crystal, space group, system, theory, remark, result
amorphous oxide with a metal composition of In:Ga:Zn = 3:1:1, -, "O atom (bonded to 2 In, 1 Ga and 1 Zn; 3.31 Å from the defect) at interstitial H (charge -1; as a hydroxyl; nearest metals Zn at 2.3 Å, Zn at 2.5 Å, In at 2.5 Å, In at 2.8 Å and Ga at 3.0 Å)", LAK on r2SCAN geometries, "such values missed their lab check; a learned potential made the glass; metals trap two of the electrons, and in HSE06 such forms are almost never as stable as charge +1; includes a lasting rearrangement of the glass", nuclear quadrupole coupling constant C_Q of ¹⁷O 2.36 MHz
Cl + Pd system (two neutral atoms in free space), -, "lowest electronic state found, head-on collision, vs. center-of-mass energy", scalar-relativistic Hartree-Fock, not checked against measurements, r_min(E = 1000 eV) 0.562 Å; r_min(E = 3000 eV) 0.3839 Å
O vacancy with added H near the interface of SiO2 on the polar faces of GaN, -, "a-SiO₂/GaN(0001) Ga-face, interface 1, 0.7 Å into the a-SiO₂", TASK, one site in one model; includes a wider rearrangement of the stack; the same calculation in HSE06 missed its lab check, +1/-1 trap level above the GaN valence band edge 2.10 eV
gaseous YH(vinyl)2, -, name: hydridodivinylyttrium, ωB97X-D3(BJ), -, Hirshfeld atomic charge of Y 0.76 e; Hirshfeld net atomic charge of the lone H substituent at the central Y -0.27 e; Hirshfeld charge on each vinyl ligand -0.24 e
scandium monosilicide (ScSi), #63, "(010) surface, outer planes as cut: Si/Si/Sc/Sc at depths of 0.0/1.6/2.2/4.4 Å, axes: 4.0 × 9.9 × 3.7 Å", RPBE//rev-vdW-DF2, not checked against measurements, surface formation energy (at mid-range chemical potentials) 2.26 J/m²
standard-density a-SiO₂ network prepared by the bond-switch technique, -, "reaction Si-O + HF → Si-F + H-O of one molecule with one Si-O bond, single typical site: bond length 1.63 Å, Si under attack with 4 O neighbors, departing O with 2 Si neighbors and a bond angle of 130°", r2SCAN+rVV10, the glass is a bond-switching model, calculated band gap at Γ of the host cell before the molecule is added 6.28 eV; calculated zone-center band gap of the supercell with the intact molecule next to the reaction site 6.26 eV; calculated electronic gap of the cell at k = 0 in the transition state (TS) 6.20 eV; calculated HOMO–LUMO gap of the product cell at Γ 6.23 eV
"freestanding (100)-oriented HfO₂ thin film 3 cation layers thick, cut from the ferroelectric orthorhombic Pca2_1 phase", -, "polar axis ∥ c, adsorbate-free", one-shot HSE06 on r2SCAN+rVV10 orbitals and geometries, not checked against measurements; it may have no barrier to the lower form; only metastable, surface formation energy (mean of both faces) 2.33 J/m²; relative energy ΔE referenced to monoclinic P21/c bulk 1295.4 meV per cation
otherwise passivated Si(110):H surface, -, "reaction SiCl3* + H* → SiCl2* + HCl(g) (elimination from an adsorbed fragment; the group's Cl leaves with the other site's H, and its Si atom bonds to that site) at two bonded surface atoms (Si-SiCl3 and Si-H), lateral cell size 1.25 nm²", HSE06-D3(BJ)//r2SCAN+rVV10 with a CCSD(T) cluster correction, not checked against measurements, "energy of the separated products relative to the initial state 2.57 eV; reaction energy (to the adsorbed products, before desorption) 2.42 eV; volatile by-product desorption energy 0.15 eV"